DFT results

## amorphous SiO$_{2}$ with 4.1 OH groups per square nanometer, reaction O-H* + SiCl4 → O-SiCl3* + HCl (first ligand exchange), surface cell area 1.45 nm²
RPBE//r²SCAN+rVV10 results
remark: not checked against measurements; one patch of a glass that a learned potential made
adsorption energy before reaction (negative if bound): 0.26 eV
reaction energy (from the separated reactants to the separated products): 0.02 eV
reaction energy (from the separated reactants to the separated products, at the best site found): -0.02 eV
reaction energy (from the separated reactants to the adsorbed products, before desorption): 0.09 eV
desorption energy of the gaseous product: -0.08 eV

## otherwise H-covered Si(001)-2×1, reaction Si3H8(g) → SiH(SiH3)2* + H* (dissociative adsorption) at neighbouring atoms of two dimers in one row (bare Si and bare Si), 2.36 nm² cell
r²SCAN+rVV10 results
remark: not checked against measurements
adsorption energy before reaction (negative if bound): -0.47 eV
reaction energy (from the separated reactants to the product): -2.78 eV